Calculated properties

La9Pb3C2 in P-3m1 / r2SCAN meta-GGA / cell volume per atom: 30 Å³ per atom